At the GGA-PBEsol level, AlTaO4 in P2/c (window: 700 1400) shows a frequency of the most intense Raman mode in the 700–1400 cm⁻¹ range of 842 1/cm, a scattering efficiency S of the strongest band at Raman shifts from 700 to 1400 cm⁻¹ of 247.5 10⁻⁹ per cm and steradian, a differential Raman cross-section per unit volume summed over all non-LO lines between 700 and 1400 cm⁻¹ of 249.7 10⁻⁹ per cm and steradian, an integrated intensity of the strongest Raman peak between 700 and 1400 cm⁻¹ relative to the total above 50 cm⁻¹ (LO modes excluded) of 30 % and a highest Γ-point phonon frequency without LO–TO splitting of 842 1/cm.
According to r²SCAN, Zr(SeO3)F2 in Pnma (window: 700 1400) has a frequency of the most intense Raman mode in the 700–1400 cm⁻¹ range of 714 1/cm, a scattering efficiency S of the strongest band at Raman shifts from 700 to 1400 cm⁻¹ of 124.1 10⁻⁹ per cm and steradian, a differential Raman cross-section per unit volume summed over all non-LO lines between 700 and 1400 cm⁻¹ of 180.4 10⁻⁹ per cm and steradian, a Raman area ratio A_peak/A_total (strongest peak within 700–1400 cm⁻¹ over full spectrum) of 30 % and a highest Γ-point phonon frequency without LO–TO splitting of 914 1/cm.